ZnO, N_O-Vac_O pair, Cs geometry, charge q = +1 | PBEsol at r²SCAN's lattice | interatomic distance d_N–Zn from the defect N, averaged over 4 adjacent Zn atoms: 1.903 Å